Computed values

harmonic phonons (r²SCAN+U, with PBEsol+U's Born charges) run on Mg11NiO12 in P4/mmm finished: r2SCAN+U frequency of the lowest zone-center optical mode (imaginary reported as negative) = 79 cm⁻¹, r2SCAN+U wavenumber of the highest optical mode at Γ excluding the non-analytical term = 707 cm⁻¹, lowest vibrational frequency among modes that double the unit cell (r2SCAN with Hubbard U, negative for an unstable mode) = 40 cm⁻¹, lowest phonon frequency ω_min in r2SCAN+U (negative if imaginary, otherwise set to 0) = 0 cm⁻¹, maximum phonon frequency ω_max calculated with r²SCAN+U = 716 cm⁻¹, ⟨ωph⟩ (r2SCAN+U) = 395 cm⁻¹
r²SCAN+U, harmonic run on Cu2Ta4O11 in C2/c, element: Cu finished: r2SCAN+U frequency of the lowest zone-center optical mode (imaginary reported as negative) = 28 cm⁻¹, r2SCAN+U wavenumber of the highest optical mode at Γ excluding the non-analytical term = 902 cm⁻¹, lowest vibrational frequency among modes that double the unit cell (r2SCAN with Hubbard U, negative for an unstable mode) = -26 cm⁻¹, lowest phonon frequency ω_min in r2SCAN+U (negative if imaginary, otherwise set to 0) = -26 cm⁻¹, maximum phonon frequency ω_max calculated with r²SCAN+U = 902 cm⁻¹
harmonic phonons (r²SCAN+U, with PBEsol+U's Born charges) run on Lu2Mo2O7 in I41/a, element: Lu finished: r2SCAN+U frequency of the lowest zone-center optical mode (imaginary reported as negative) = 28 cm⁻¹, r2SCAN+U wavenumber of the highest optical mode at Γ excluding the non-analytical term = 760 cm⁻¹, lowest vibrational frequency among modes that double the unit cell (r2SCAN with Hubbard U, negative for an unstable mode) = 29 cm⁻¹, lowest phonon frequency ω_min in r2SCAN+U (negative if imaginary, otherwise set to 0) = 0 cm⁻¹, maximum phonon frequency ω_max calculated with r²SCAN+U = 772 cm⁻¹, ⟨ωph⟩ (r2SCAN+U) = 335 cm⁻¹
r²SCAN+U, harmonic run on potassium tetratitanate (K2Ti4O9) in C2/c finished: r2SCAN+U frequency of the lowest zone-center optical mode (imaginary reported as negative) = 45 cm⁻¹, r2SCAN+U wavenumber of the highest optical mode at Γ excluding the non-analytical term = 884 cm⁻¹, lowest vibrational frequency among modes that double the unit cell (r2SCAN with Hubbard U, negative for an unstable mode) = 11 cm⁻¹, lowest phonon frequency ω_min in r2SCAN+U (negative if imaginary, otherwise set to 0) = 0 cm⁻¹, maximum phonon frequency ω_max calculated with r²SCAN+U = 905 cm⁻¹, ⟨ωph⟩ (r2SCAN+U) = 364 cm⁻¹
harmonic phonons (r²SCAN+U, with PBEsol+U's Born charges) run on CuNi3O4 in Cmmm finished: r2SCAN+U frequency of the lowest zone-center optical mode (imaginary reported as negative) = 159 cm⁻¹, r2SCAN+U wavenumber of the highest optical mode at Γ excluding the non-analytical term = 541 cm⁻¹, lowest vibrational frequency among modes that double the unit cell (r2SCAN with Hubbard U, negative for an unstable mode) = 109 cm⁻¹, lowest phonon frequency ω_min in r2SCAN+U (negative if imaginary, otherwise set to 0) = 0 cm⁻¹, maximum phonon frequency ω_max calculated with r²SCAN+U = 562 cm⁻¹, ⟨ωph⟩ (r2SCAN+U) = 315 cm⁻¹
harmonic phonons (r²SCAN+U, with PBEsol+U's Born charges) run on Fe8O9 in P-1 finished: r2SCAN+U frequency of the lowest zone-center optical mode (imaginary reported as negative) = 98 cm⁻¹, ⟨ωph⟩ (r2SCAN+U) = 306 cm⁻¹, r2SCAN+U ZPE = 56.9 meV atom⁻¹, maximum phonon frequency ω_max calculated with r²SCAN+U = 577 cm⁻¹, 1D u_rms(Fe) at 0 K (r2SCAN+U) = 0.0419 Å, mean force constant of the iron sublattice at the r²SCAN+U level = 169 N/m
harmonic phonons (r²SCAN+U, with PBEsol+U's Born charges) run on Li3CrF6 in P2_1/c finished: r2SCAN+U frequency of the lowest zone-center optical mode (imaginary reported as negative) = 36 cm⁻¹, r2SCAN+U wavenumber of the highest optical mode at Γ excluding the non-analytical term = 589 cm⁻¹, lowest vibrational frequency among modes that double the unit cell (r2SCAN with Hubbard U, negative for an unstable mode) = 41 cm⁻¹, lowest phonon frequency ω_min in r2SCAN+U (negative if imaginary, otherwise set to 0) = 0 cm⁻¹, maximum phonon frequency ω_max calculated with r²SCAN+U = 669 cm⁻¹, ⟨ωph⟩ (r2SCAN+U) = 315 cm⁻¹
harmonic phonons (r²SCAN+U, with PBEsol+U's Born charges) run on CaV2O4 in P2/c finished: r2SCAN+U frequency of the lowest zone-center optical mode (imaginary reported as negative) = 64 cm⁻¹, r2SCAN+U wavenumber of the highest optical mode at Γ excluding the non-analytical term = 664 cm⁻¹, lowest vibrational frequency among modes that double the unit cell (r2SCAN with Hubbard U, negative for an unstable mode) = 42 cm⁻¹, lowest phonon frequency ω_min in r2SCAN+U (negative if imaginary, otherwise set to 0) = 0 cm⁻¹, maximum phonon frequency ω_max calculated with r²SCAN+U = 669 cm⁻¹, ⟨ωph⟩ (r2SCAN+U) = 366 cm⁻¹